Computed values

Cu4Zn2Si2TeSe7 (space group No. 1), two dopants in close proximity; PBEsol+D3(BJ) (remark: doubtful: it includes the strain energy of another functional's geometry); interaction energy of the pair (negative for attraction) 0.124 eV
FeW7B4 (space group No. 38), far configuration; hybrid DFT (HSE06) (remark: doubtful: it includes the strain energy of another functional's geometry); interaction energy of the pair (negative for attraction) 0.254 eV
Sc7TaPt2Pd4Zn2 (space group No. 160), far configuration; DFT-PBEsol (remark: doubtful: the cells may differ in a second way, such as a distortion that only some of them made, so their differences needn't come from the stated change); interaction energy of the pair (negative for attraction) -0.392 eV
Rh4LiSn7 (space group No. 12), two dopants in close proximity; MACE-MPA-0 (machine-learned potential); interaction energy of the pair (negative for attraction) 0.181 eV
La6Sc3Pd2Ir10Sb9 (space group No. 5), mid pair; optB88-vdW (remark: doubtful: it includes the strain energy of another functional's geometry); interaction energy of the pair (negative for attraction) 0.067 eV
Ba2Sr2Ge2AsSe7 (space group P1), close pair; HISS (remark: doubtful: it includes the strain energy of another functional's geometry); interaction energy of the pair (negative for attraction) -1.010 eV
YMg7C8N16 (space group C2/m), close pair; DFT-PBEsol (remark: doubtful); interaction energy of the pair (negative for attraction) -0.408 eV
Mg5CrSi6O18 (space group No. 2), mid pair; DFT-PBEsol (remark: doubtful: the cells may differ in a second way, such as a distortion that only some of them made, so their differences needn't come from the stated change); interaction energy of the pair (negative for attraction) -0.059 eV
BaSr5TiO8 (space group No. 71), far configuration; DFT-PBEsol; interaction energy of the pair (negative for attraction) -0.054 eV
ZnIn5As5Sb (space group No. 5), two dopants in close proximity; MACE-MPA-0 (machine-learned potential) (remark: doubtful: a label or description may not fit the structure that was computed); interaction energy of the pair (negative for attraction) 0.520 eV
Cu5Si10Ge2P13 (space group No. 8), two dopants in close proximity; r2SCAN-L (remark: doubtful: it includes the strain energy of another functional's geometry); interaction energy of the pair (negative for attraction) -0.690 eV
TaMo7Ga4C4 (space group No. 187), mid pair; hybrid DFT (HSE06) (remark: doubtful: it includes the strain energy of another functional's geometry); interaction energy of the pair (negative for attraction) -0.084 eV
Ga13Si2Al5B5As25 (space group No. 1), two dopants in close proximity; vdW-DF-cx (remark: doubtful: it includes the strain energy of another functional's geometry); interaction energy of the pair (negative for attraction) 0.268 eV
HfW2MoSi7As (space group Cmmm), far pair; r2SCAN-L (remark: doubtful: it includes the strain energy of another functional's geometry); interaction energy of the pair (negative for attraction) 0.093 eV
In8P2SnAs5 (space group No. 3), far configuration; r2SCAN+rVV10 (remark: doubtful: the reference from which the result counts may be unsound); interaction energy of the pair (negative for attraction) 0.076 eV
La6Rh10Pt2Ga3As9 (space group No. 5), two dopants in close proximity; hybrid DFT (HSE06) (remark: doubtful: it includes the strain energy of another functional's geometry); interaction energy of the pair (negative for attraction) -0.408 eV
Pt4Ag2Se7S (space group No. 1), mid pair; PET-OMAD-S (machine-learned potential); interaction energy of the pair (negative for attraction) -0.003 eV
Ta2NbW5Ge2Si14 (space group No. 99), far configuration; hybrid DFT (HSE06) (remark: doubtful: it includes the strain energy of another functional's geometry); interaction energy of the pair (negative for attraction) -0.009 eV
Si27PC4 (space group No. 1), two dopants in close proximity; MACE-MPA-0 (machine-learned potential); interaction energy of the pair (negative for attraction) 0.335 eV
Pt4In7Fe (space group No. 38), mid pair; PET-OMat-S (machine-learned potential); interaction energy of the pair (negative for attraction) 0.028 eV
Ba6Ni2SiO7 (space group No. 1), far configuration; PET-OMat-S (machine-learned potential); interaction energy of the pair (negative for attraction) -4.622 eV
CaSb7Te6 (space group No. 6), two dopants in close proximity; DFT (LDA) (remark: doubtful: it includes the strain energy of another functional's geometry); interaction energy of the pair (negative for attraction) 0.206 eV
AuAs2OF11 (space group No. 1), two dopants in close proximity; HSE06+D3(BJ) (remark: doubtful: it includes the strain energy of another functional's geometry); interaction energy of the pair (negative for attraction) 0.589 eV
Mg25Sn2Te27 (space group No. 160), far configuration; DFT (LDA) (remark: doubtful: it includes the strain energy of another functional's geometry); interaction energy of the pair (negative for attraction) -0.048 eV